compound; space group; case; method; remark; result
N-adsorbed Al(111) (θ = 14.5 N/nm², initially adsorbate-free surface); -; 0.83 nm² surface cell; rev-vdW-DF2//r2SCAN+rVV10; "a rebuilt layer, which a real surface needn't reach; r2SCAN+rVV10 missed its lab check on level shifts"; "work function 3.96 eV; work function shift with respect to the unmodified surface -0.28 eV"
SiH₃(ads) on tetragonal MoSi₂(112), Si termination; -; surface cell area 1.24 nm²; rev-vdW-DF2; -; "work function Φ at 4.8 nm⁻² 4.80 eV; mean Bader partial charge summed over each adsorbate, at 4.8 adsorbates per square nanometer -0.02 e; work function Φ at 5.6 nm⁻² 4.79 eV; mean Bader partial charge summed over each adsorbate, at 5.6 adsorbates per square nanometer -0.04 e; work function Φ at 6.5 nm⁻² 4.82 eV; mean Bader partial charge summed over each adsorbate, at 6.5 adsorbates per square nanometer -0.05 e"
cubic Mo (molybdenum); Im-3m; freestanding NW (wire axis ∥ [110], D = 1.04 nm), 24 atoms/cell; PBEsol on rescaled r2SCAN geometries; this method missed its lab check on elements' work functions; work function 4.19 eV
cubic NiAl (nickel monoaluminide); Pm-3m; unsupported (100) film with a thickness of 0.72 nm, made, 5 atomic planes, Al termination on each side, ordered H adsorption on the top surface at 6.1 atoms nm⁻²; PBEsol on rescaled r2SCAN geometries; this method missed its lab check on elements' work functions; (Φ_top + Φ_bottom)/2 4.43 eV
CH adlayer on Si-terminated TaSi₂(10-12); -; surface cell area 1.53 nm²; rev-vdW-DF2; -; "work function Φ at 5.9 nm⁻² 4.33 eV; mean Bader partial charge summed over each adsorbate, at 5.9 adsorbates per square nanometer -1.55 e"
SiH₃(ads) on tetragonal WSi₂(112), Si termination; -; surface cell area 1.24 nm²; rev-vdW-DF2; at best metastable in rev-vdW-DF2; "work function Φ at 0.8 nm⁻² 4.64 eV; mean Bader partial charge summed over each adsorbate, at 0.8 adsorbates per square nanometer 0.06 e"
I-adsorbed Cu(110) (θ = 1.4 I/nm², initially adsorbate-free surface); -; 0.72 nm² surface cell; rev-vdW-DF2//r2SCAN+rVV10; r2SCAN+rVV10 missed its lab check on level shifts; "work function 4.62 eV; work function shift with respect to the unmodified surface -0.10 eV"
NH₂ overlayer on Al₃Sc(111) with both Al and Sc exposed; -; surface cell area 1.16 nm²; rev-vdW-DF2; -; "work function Φ at 6.9 nm⁻² 2.71 eV; mean Bader partial charge summed over each adsorbate, at 6.9 adsorbates per square nanometer -0.83 e; work function Φ at 8.6 nm⁻² 2.51 eV; mean Bader partial charge summed over each adsorbate, at 8.6 adsorbates per square nanometer -0.83 e; work function Φ at 10.3 nm⁻² 2.36 eV; mean Bader partial charge summed over each adsorbate, at 10.3 adsorbates per square nanometer -0.83 e"